Simulation summary

r²SCAN+rVV10 predicts that the reaction P-O + HF → P-F + H-O of one molecule with one P-O bond in BPSG (Si$_{28}$B$_{6}$P$_{4}$O$_{75}$ model, Si:B:P = 14:3:2) (initial state with the molecule next to a single representative bond, d(P–O) = 1.56 Å, ∠P–O–Si = 134°, attacked P bonded to 4 O, leaving O to 1 P + 1 Si) (remark: the glass is a bond-switching model) has a Bader charge on P at the site of attack of 3.78 e, a q$_{Bader}$(leaving O) of -1.59 e, a Bader charge on the F atom of the molecule of -0.79 e and an atoms-in-molecules (AIM) net charge of the transferred hydrogen of 0.75 e.